Computed values

Calculations on intermetallic Fe2Rh3Cu in P4/mmm with r2SCAN yield an electron occupation of the 3d subshell per iron atom of 6.4, a centre of gravity of the occupied Fe 3d states with respect to the Fermi energy of -3.61 eV, an electron occupation of the 4d subshell per rhodium atom of 8.4, a centre of gravity of the occupied Rh 4d states with respect to the Fermi energy of -2.61 eV, an electron occupation of the 3d subshell per copper atom of 9.7 and a centre of gravity of the occupied Cu 3d states with respect to the Fermi energy of -2.33 eV. Calculations on the strontium platinum rhodium oxide SrPtRhO6 in P312 with r2SCAN yield an electron occupation of the 5d subshell per platinum atom of 7.3, an occupied Pt 5d band centre relative to the VBM of -4.58 eV, an electron occupation of the 4d subshell per rhodium atom of 6.7, an occupied Rh 4d band centre relative to the VBM of -4.34 eV, an electron occupation of the 2p subshell per oxygen atom of 4.8 and an occupied O 2p band centre relative to the VBM of -3.49 eV. Calculations on FeZrSbO6 in P312 with r2SCAN+U yield an electron occupation of the 5p subshell per antimony atom of 1.0, an occupied Sb 5p band centre relative to the VBM of -4.75 eV, an electron occupation of the 2p subshell per oxygen atom of 5.0 and an occupied O 2p band centre relative to the VBM of -2.55 eV. Calculations on NaSbP2S6 in P21 with r2SCAN yield an electron occupation of the 5s subshell per antimony atom of 1.9, an occupied Sb 5s band centre relative to the VBM of -7.84 eV, an electron occupation of the 5p subshell per antimony atom of 2.3, an electron occupation of the 3p subshell per phosphorus atom of 2.9, an electron occupation of the 3p subshell per sulfur atom of 4.6 and an occupied S 3p band centre relative to the VBM of -2.16 eV. Calculations on Ta6W3Mo in P21/m with r2SCAN yield an electron occupation of the 5d subshell per tantalum atom of 4.0, a centre of gravity of the occupied Ta 5d states with respect to the Fermi energy of -2.02 eV, an electron occupation of the 5d subshell per tungsten atom of 5.0, a centre of gravity of the occupied W 5d states with respect to the Fermi energy of -2.03 eV, an electron occupation of the 4d subshell per molybdenum atom of 5.3 and a centre of gravity of the occupied Mo 4d states with respect to the Fermi energy of -1.93 eV. With r2SCAN+rVV10, we obtain for P2N7H12Br in P-1 an electron occupation of the 3p subshell per phosphorus atom of 1.5, an occupied P 3p band centre relative to the VBM of -6.33 eV, an electron occupation of the 2p subshell per nitrogen atom of 4.4, an occupied N 2p band centre relative to the VBM of -4.28 eV, an electron occupation of the 1s subshell per hydrogen atom of 0.5 and an occupied H 1s band centre relative to the VBM of -6.81 eV. Calculations on BaCuZnGa2 in I-4m2 with r2SCAN yield an electron occupation of the 5p subshell per barium atom of 6.0, a centre of gravity of the occupied Ba 5p states with respect to the Fermi energy of -13.29 eV, an electron occupation of the 3d subshell per copper atom of 9.7, a centre of gravity of the occupied Cu 3d states with respect to the Fermi energy of -2.92 eV, an electron occupation of the 3d subshell per zinc atom of 10 and a centre of gravity of the occupied Zn 3d states with respect to the Fermi energy of -7.39 eV. With r2SCAN, we obtain for intermetallic BaPtCuGa5 in Imm2 an electron occupation of the 4s subshell per gallium atom of 1.2, a centre of gravity of the occupied Ga 4s states with respect to the Fermi energy of -6.34 eV, an electron occupation of the 4p subshell per gallium atom of 2.2 and a centre of gravity of the occupied Ga 4p states with respect to the Fermi energy of -3.63 eV.